| crystal | symmetry | system | method | remark | result |
|---|---|---|---|---|---|
| HfCo2Si | Fm-3m, #225 | - | r²SCAN | - | density 10.43 g/cm³; energy above competing phases 62 meV/atom; cohesive energy 5.71 eV/atom; states at Fermi level 0.17 per eV per atom |
| NiScEr | Pnma, #62 | - | r²SCAN | - | shear modulus 22 GPa; Young's modulus 59 GPa |
| GaNb3 | P4/mmm, #123 | - | r²SCAN | - | net magnetic moment 0.00 μB/atom |
| Sr5V3O13 | P-6 | - | HSEsol | - | calculated least direct gap 3.85 eV; calculated band gap with spin-orbit coupling 3.82 eV; density 4.17 g/cm³ |
| LaNaSi2Te2O12 | P312, #149 | - | r2SCAN+rVV10 | - | calculated band gap 4.12 eV |
| BiAsO3 | P2/c, #13 | (102) slab | r²SCAN | - | surface energy 0.10 J/m2 |
| Al16Sb19 | R3 | (01-12) surface | r2SCAN+rVV10 | - | surface energy 0.81 J/m2 |
| CuLuSe2 | P2/m, #10 | - | DD-r2SCANH with spin-orbit coupling | - | excess of the least direct gap over the band gap by DD-r2SCANH 0.33 eV |
| Fe5SiB2 | I4/mcm, #140 | (103) slab | r²SCAN | - | surface energy 2.48 J/m2 |
| NaBaHfSbO6 | P42/mmc | ion: Cu, by: interstitial, directions: 1 | HSE06 (on a learned potential's structures, which DFT didn't relax again where its forces were small, with any size correction from that potential's own relaxations, and in HSE06's lattice) | - | migration barrier for interstitial Cu along the easiest path, by HSE06 3.68 eV |
| AlPt5Si | P4/mmm, #123 | - | r²SCAN | - | volume 15.1 Å³/atom |
| La4Ge3 | I-43d | (100) surface | r2SCAN+rVV10 | - | work function 2.10 eV |
| Ni13Co8B6Sb2 | Fm-3m, #225 | (111) slab | r²SCAN | - | adsorption energy of whole H2O in r2SCAN -0.44 eV |
| Fe3MnTh4Si4 | P-42m, #111 | - | r²SCAN | - | largest atomic moment 2.85 μB; magnetisation 0.02 T; size of the spin polarisation at Fermi level 54 %; lead of parallel spins over the best other order -131 meV per magnetic atom |
| L12 AuPd3 | - | - | r²SCAN | - | shear modulus 48 GPa; Young's modulus 133 GPa |
| Ca10O26P6 | P-3, #147 | - | HSE | - | volume 12.4 Å³/atom |
| Cr3V3C | Fd-3m, #227 | point defect H_i | r²SCAN | in a cell of 28 atoms | binding energy of one added H atom 0.07 eV; volume that one added H atom takes up 1.9 Å³ |
| BiAlS2 | P2/c | - | HSE06 with spin-orbit coupling | - | narrowing of HSE06's band gap by spin-orbit coupling 0.00 eV |
| orthorhombic perovskite GaGdO3 | - | (010) slab, against: GaN | band alignment (HSE06, as a correction to r2SCAN) | about 0.7 eV less on a face of like energy | barrier for holes from GaN by HSE06 1.30 eV |
| Al2Cu2Sr | I4/mmm, #139 | - | r²SCAN | - | root-mean-square Fermi velocity 7.31 10⁵ m/s |
| Ca12Te4O25 | P1 | - | derived from HSE06, and from the study of self-trapping (r2SCAN, with the carrier's self-interaction removed) | - | calculated band gap less the depth of the self-trapped hole's level 2.15 eV |
| Co3Ir4Al | P4/mmm | (112) surface | r²SCAN | - | adsorption energy of whole H2O in r2SCAN -0.50 eV |
| AlGa4BeIr6 | C2/m, #12 | - | r²SCAN | - | net magnetic moment 0.00 μB/atom |
| Zr3Mg2N5 | I4/mmm, #139 | - | GGA-PBEsol | - | volume 11.3 Å³/atom |
| In2Sc3KSe2S4 | C2/m, #12 | - | HSE | - | calculated least direct gap 1.51 eV; calculated band gap with spin-orbit coupling 1.46 eV |
| Ni3GeSe2 | P63/mmc, #194 | - | r²SCAN | - | shear modulus 15 GPa; Young's modulus 41 GPa |
| Ag16Cd7PdSi8Se24S8 | Cm | - | HSEsol | - | calculated band gap 0.67 eV |
| Ti4HfN | C2/c, #15 | (111) slab | r²SCAN | - | work function 3.76 eV |
| monoclinic LiVO3 | C2/c | - | GGA-PBEsol | - | net magnetic moment 0.00 μB/atom |
| Sn2InCuCo2Ta2Hf | P3m1, #156 | - | r²SCAN | - | mean linear thermal expansion at 300 K in the full quasi-harmonic approximation by r2SCAN 7.8 10⁻⁶/K; share of the positive part of the expansion at 300 K that modes with a negative Grüneisen parameter cancel, by r2SCAN 0.00 % |
| ThCo2Nd2SrO8 | P4/mmm, #123 | (102) slab | r²SCAN | - | surface energy 1.05 J/m2 |
| GaHf2YN | Cmcm, #63 | (130) slab | r²SCAN | - | work function 3.39 eV |